Simulation summary

formula; space group; case; functional; result
KMo₃Te₃; P6₃/m; (0001) facet, 4.6 Å thick layer; GGA-PBEsol; "average nearest-neighbour interatomic distance 2.759 angstrom; distance between the top and bottom atomic planes of the slab 2.494 angstrom; smallest interatomic separation 2.562 angstrom"
CrB-type GeY; -; (010) facet, 10.8 Å thick layer; GGA-PBE; "average nearest-neighbour interatomic distance 2.855 angstrom; distance between the top and bottom atomic planes of the slab 8.154 angstrom; smallest interatomic separation 2.750 angstrom"
thortveitite (Sc2Si2O7); C2/m; (110) surface, 5.1 Å film; GGA-PBE; "average nearest-neighbour interatomic distance 1.718 angstrom; distance between the top and bottom atomic planes of the slab 4.053 angstrom; smallest interatomic separation 1.638 angstrom"
Al₂NiPt; Pmn2₁; (100) facet, 8.3 Å thick layer; GGA-PBE; "average nearest-neighbour interatomic distance 2.493 angstrom; distance between the top and bottom atomic planes of the slab 6.186 angstrom; smallest interatomic separation 2.456 angstrom"
NbO₄V; I4̄m2; (100) facet, 7.7 Å thick layer; GGA-PBEsol; "average nearest-neighbour interatomic distance 1.899 angstrom; distance between the top and bottom atomic planes of the slab 6.246 angstrom; smallest interatomic separation 1.817 angstrom"
β-silicon nitride; -; (0001) facet, 4.4 Å thick layer; GGA-PBE; "average nearest-neighbour interatomic distance 1.675 angstrom; distance between the top and bottom atomic planes of the slab 3.613 angstrom; smallest interatomic separation 1.616 angstrom"
BiInSe2Te; R3m; sheet, 2 layers; PBE+D3(BJ); "average nearest-neighbour interatomic distance 2.850 angstrom; distance between the outermost atomic planes 16.50 angstrom; average spacing between neighboring layers 9.515 angstrom"
wurtzite mercury sulfide; -; (101̄0) facet, 3.6 Å thick layer; r²SCAN; "average nearest-neighbour interatomic distance 2.473 angstrom; distance between the top and bottom atomic planes of the slab 1.730 angstrom; smallest interatomic separation 2.473 angstrom"
CHf₂Si; Pmn2₁; (100) facet, 4.8 Å thick layer; GGA-PBEsol; "average nearest-neighbour interatomic distance 2.239 angstrom; distance between the top and bottom atomic planes of the slab 3.187 angstrom; smallest interatomic separation 2.034 angstrom"
CsI₂Rb; R3̄m; (112̄0) facet, 13.5 Å thick layer; GGA-PBE; "average nearest-neighbour interatomic distance 3.712 angstrom; distance between the top and bottom atomic planes of the slab 10.76 angstrom; smallest interatomic separation 3.609 angstrom"
NiRu; R3̄m; (112̄0) facet, 9.2 Å thick layer; GGA-PBE; "average nearest-neighbour interatomic distance 2.507 angstrom; distance between the top and bottom atomic planes of the slab 7.637 angstrom; smallest interatomic separation 2.473 angstrom"
Ta (tantalum); Im3̄m; (110) facet, 14.1 Å thick layer; GGA-PBE; "average nearest-neighbour interatomic distance 2.820 angstrom; distance between the top and bottom atomic planes of the slab 11.54 angstrom; smallest interatomic separation 2.795 angstrom"
CaF₂ (calcium fluoride); Pmc2₁; (010) facet, 16.7 Å thick layer; r²SCAN; "average nearest-neighbour interatomic distance 2.252 angstrom; distance between the top and bottom atomic planes of the slab 15.27 angstrom; smallest interatomic separation 2.120 angstrom"
Mo₃NaSe₃; P6₃/m; (0001) facet, 8.9 Å thick layer; GGA-PBEsol; "average nearest-neighbour interatomic distance 2.619 angstrom; distance between the top and bottom atomic planes of the slab 6.867 angstrom; smallest interatomic separation 2.498 angstrom"
Al₂O₅Si; Cmcm; (001) facet, 13.6 Å thick layer; GGA-PBEsol; "average nearest-neighbour interatomic distance 1.770 angstrom; distance between the top and bottom atomic planes of the slab 12.03 angstrom; smallest interatomic separation 1.628 angstrom"
Pd2GeSi; Pmn21; (100) surface, 6.9 Å film; GGA-PBEsol; "average nearest-neighbour interatomic distance 2.406 angstrom; distance between the top and bottom atomic planes of the slab 5.141 angstrom; smallest interatomic separation 2.339 angstrom"
KInTe2; I4/mcm; (101) surface, 11.3 Å film; GGA-PBE; "average nearest-neighbour interatomic distance 2.978 angstrom; distance between the top and bottom atomic planes of the slab 9.832 angstrom; smallest interatomic separation 2.652 angstrom"
MoS₂Se₂W; Cm; two-dimensional (2D) nanosheet, 2-layer slab; PBE+D3(BJ); "average nearest-neighbour interatomic distance 2.444 angstrom; distance between the outermost atomic planes 9.772 angstrom; average spacing between neighboring layers 6.249 angstrom"
VNbCN; P3m1; (11-20) surface, 4.3 Å film; GGA-PBEsol; "average nearest-neighbour interatomic distance 1.983 angstrom; distance between the top and bottom atomic planes of the slab 2.856 angstrom; smallest interatomic separation 1.892 angstrom"
ZrS (zirconium monosulfide); P6₃/mmc; (101̄0) facet, 5.8 Å thick layer; r²SCAN; "average nearest-neighbour interatomic distance 2.602 angstrom; distance between the top and bottom atomic planes of the slab 4.947 angstrom; smallest interatomic separation 2.595 angstrom"
Li3Ga2; R-3m; (0001) surface, 9.2 Å film; r²SCAN; "average nearest-neighbour interatomic distance 2.571 angstrom; distance between the top and bottom atomic planes of the slab 7.760 angstrom; smallest interatomic separation 2.471 angstrom"
In2AlPAs2; Cm; (010) surface, 4.1 Å film; LDA; "average nearest-neighbour interatomic distance 2.403 angstrom; distance between the top and bottom atomic planes of the slab 2.767 angstrom; smallest interatomic separation 2.317 angstrom"
AgAl₂Ni; C2/m; (010) facet, 5.7 Å thick layer; GGA-PBE; "average nearest-neighbour interatomic distance 2.505 angstrom; distance between the top and bottom atomic planes of the slab 4.304 angstrom; smallest interatomic separation 2.412 angstrom"
BaTe₄Th; C2/m; (110) facet, 5.7 Å thick layer; r²SCAN; "average nearest-neighbour interatomic distance 3.003 angstrom; distance between the top and bottom atomic planes of the slab 6.483 angstrom; smallest interatomic separation 2.769 angstrom"
Si₂TiZr; Pmn2₁; (100) facet, 5.6 Å thick layer; GGA-PBE; "average nearest-neighbour interatomic distance 2.503 angstrom; distance between the top and bottom atomic planes of the slab 3.920 angstrom; smallest interatomic separation 2.396 angstrom"
wurtzite CdTe; P63mc; (10-10) surface, 4.0 Å film; GGA-PBE; "average nearest-neighbour interatomic distance 2.786 angstrom; distance between the top and bottom atomic planes of the slab 2.070 angstrom; smallest interatomic separation 2.786 angstrom"
AlCoNiRu; F4̄3m; (110) facet, 6.1 Å thick layer; GGA-PBEsol; "average nearest-neighbour interatomic distance 2.424 angstrom; distance between the top and bottom atomic planes of the slab 4.326 angstrom; smallest interatomic separation 2.373 angstrom"
Co₃Cu₂; Immm; (001) facet, 19.0 Å thick layer; GGA-PBE; "average nearest-neighbour interatomic distance 2.450 angstrom; distance between the top and bottom atomic planes of the slab 17.64 angstrom; smallest interatomic separation 2.367 angstrom"
HfSi₂Zr; Pmc2₁; (010) facet, 5.3 Å thick layer; GGA-PBE; "average nearest-neighbour interatomic distance 2.567 angstrom; distance between the top and bottom atomic planes of the slab 4.222 angstrom; smallest interatomic separation 2.424 angstrom"
SSe₂Zn₃; Cmc2₁; (100) facet, 17.6 Å thick layer; r²SCAN; "average nearest-neighbour interatomic distance 2.362 angstrom; distance between the top and bottom atomic planes of the slab 16.04 angstrom; smallest interatomic separation 2.305 angstrom"
B27 titanium monosilicide; -; (001) facet, 5.0 Å thick layer; GGA-PBE; "average nearest-neighbour interatomic distance 2.472 angstrom; distance between the top and bottom atomic planes of the slab 4.353 angstrom; smallest interatomic separation 2.386 angstrom"
CCo₂SeW₂; Pmn2₁; (100) facet, 3.8 Å thick layer; GGA-PBEsol; "average nearest-neighbour interatomic distance 2.043 angstrom; distance between the top and bottom atomic planes of the slab 3.898 angstrom; smallest interatomic separation 1.886 angstrom"